{"compound": "Al₃BN₂P₂", "space_group": "P3m1, trigonal", "method": "optB86b-vdW", "energy of formation [eV/atom]": -0.77}
{"compound": "Ca₂CdZnSe₂S₂", "space_group": "C2, monoclinic", "method": "r²SCAN+D3(BJ)-ATM", "energy of formation [eV/atom]": -1.43}
{"compound": "ordered NiSn₁.₂₅Ge₀.₇₅", "space_group": "P4̄3m, cubic", "system": "+1.6% uniaxial strain along [001]", "method": "r²SCAN", "lowest optical phonon at the zone centre (negative if imaginary) [cm⁻¹]": 57.34}
{"compound": "Li₃CuAg₂At₆", "space_group": "P31m, trigonal", "method": "r²SCAN", "calculated smallest direct gap [eV]": 1.387}
{"compound": "ordered Mo₀.₅W₀.₅Al₂", "space_group": "Cmmm, orthorhombic", "method": "PET-MAD-S 1.6 (machine-learned potential)", "lowest optical phonon at the zone centre (negative if imaginary) [cm⁻¹]": -149.1}
{"compound": "Al₂ZrO₅", "space_group": "Cmcm, orthorhombic", "system": "+1% biaxial strain in the (001) plane", "method": "optB88-vdW", "calculated band gap [eV]": 4.77}
{"compound": "BaZrV₂O₈", "space_group": "P3̄m1, trigonal", "method": "PBEsol", "shear modulus (Hill average) [GPa]": 26.69, "Young's modulus (Hill average) [GPa]": 70.98, "elastic constant C11 [GPa]": 125.7, "elastic constant C12 [GPa]": 65.92, "elastic constant C13 [GPa]": 38.37}
{"compound": "Nb₂W₅", "space_group": "R3̄m, rhombohedral", "method": "PBEsol", "volume [Å³/atom]": 16.1}
{"compound": "BaS3", "space_group": "Aea2", "system": "-1.2% uniaxial strain along [010]", "method": "r²SCAN", "static permittivity": 9.5}
{"compound": "Cd₂PdCuP₂", "space_group": "P6̄m2, hexagonal", "method": "HSE06", "density of states within about 0.2 eV of the Fermi level [states/eV per atom]": 0.325}
{"compound": "B4PAsSb2", "space_group": "Pmm2", "method": "LDA", "remark": "doubtful: the gap is so narrow that the bands may be inverted", "mean electron mass [m_e]": 0.33}
{"compound": "Ti₃FeRh₂", "space_group": "P4/mmm, tetragonal", "method": "HSE06", "energy of formation [eV/atom]": -0.61}
{"compound": "Ag2Cu2Sn", "space_group": "I4mm", "method": "MACE-MPA-0 (machine-learned potential)", "bulk modulus [GPa]": 80}
{"compound": "CsRb₂InBr₃Cl", "space_group": "Pm, monoclinic", "method": "r²SCAN", "highest zone-centre vibration of the computed cell [cm⁻¹]": 136.3, "energy of mixing from CsRb2InBr4 and CsRb2InCl4 in the P2/m structure [meV/atom]": 4.700}
{"compound": "Al₂B₂SbAs₃", "space_group": "Cm, monoclinic", "method": "MACE-MPA-0 (machine-learned potential)", "shear modulus (Hill average) [GPa]": 32.11, "Young's modulus (Hill average) [GPa]": 84.51, "Poisson's ratio (Hill average)": 0.316, "Vickers hardness (empirical estimate) [GPa]": 4.848, "longitudinal speed of sound in a polycrystal [km/s]": 5.181, "transverse speed of sound in a polycrystal [km/s]": 2.687}
{"compound": "LiZn2GaS4", "space_group": "I-42m", "method": "PBEsol", "elastic constant C13 [GPa]": 52.24, "elastic constant C33 [GPa]": 86.54, "elastic constant C44 [GPa]": 40.06, "Poisson's ratio (Hill average)": 0.304, "longitudinal speed of sound in a polycrystal [km/s]": 5.270, "transverse speed of sound in a polycrystal [km/s]": 2.797}
{"compound": "Ba2SrO3", "space_group": "Immm", "method": "HSE06", "volume [Å³/atom]": 19.8}
{"compound": "LaBi₂O₄Br", "space_group": "P4/mmm, tetragonal", "method": "vdW-DF-cx", "remark": "without LO-TO splitting", "top optical phonon [cm-1]": 499}
{"compound": "ordered Ga₀.₇₅Al₀.₂₅Sb", "space_group": "Amm2, orthorhombic", "system": "+2.4% uniaxial strain along [001]", "method": "LDA", "lowest optical phonon at the zone centre (negative if imaginary) [cm⁻¹]": 40.41}
{"compound": "VW", "space_group": "Cmmm", "method": "PBEsol", "volume [Å³/atom]": 14.3}
{"compound": "Sr₃Fe₂O₅", "space_group": "Immm, orthorhombic", "method": "HSE06", "remark": "doubtful", "calculated band gap [eV]": 1.08}
{"compound": "ScZn2SbS6", "space_group": "R3", "method": "HSE12", "calculated band gap [eV]": 1.62}
{"compound": "MnTiF₆", "space_group": "Fm3̄m, cubic", "system": "-2% uniaxial strain along [111]", "method": "HSE06", "volume [Å³/atom]": 15.7}
{"compound": "Li₂PtO₃", "space_group": "C2/m, monoclinic", "system": "+1.5% uniaxial strain along [100]", "method": "r²SCAN", "remark": "without LO-TO splitting", "top optical phonon [cm-1]": 605}
{"compound": "Hf₂N₂S", "space_group": "P6₃/mmc, hexagonal", "method": "PBEsol", "long-wavelength refractive index (mean over directions)": 2.979}
{"compound": "ZnSiN2", "space_group": "I-42d", "method": "r²SCAN", "calculated band gap [eV]": 3.79}
{"compound": "SnNb₂GaSb₂", "space_group": "P4̄m2, tetragonal", "method": "MS2", "remark": "doubtful: it includes the strain energy of another functional's geometry", "energy of formation [eV/atom]": -0.37}
{"compound": "TaV2N3", "space_group": "P31m", "method": "PET-OMAD-S (machine-learned potential)", "volume [Å³/atom]": 11.2}
{"compound": "Co5Al4Si", "space_group": "P4/mmm", "method": "r²SCAN", "net moment [μB/atom]": 0.17}
{"compound": "CaPbSO₆", "space_group": "P312, trigonal", "method": "PET-MAD-S 1.6 (machine-learned potential)", "shear modulus (Hill average) [GPa]": 53.33, "Young's modulus (Hill average) [GPa]": 137.9, "elastic constant C11 [GPa]": 253.6, "elastic constant C12 [GPa]": 139.2, "elastic constant C13 [GPa]": 45.66, "elastic constant C33 [GPa]": 131.4}
{"compound": "In3AlNSb3", "space_group": "Amm2", "method": "HSE06", "remark": "without LO-TO splitting", "top optical phonon [cm-1]": 456}
{"compound": "TaTiNbAu", "space_group": "P4mm, tetragonal", "system": "on the lattice of HfTiNbAu", "method": "PBEsol", "density of states within about 0.2 eV of the Fermi level [states/eV per atom]": 0.957, "mean Fermi velocity [10⁵ m/s]": 3.450}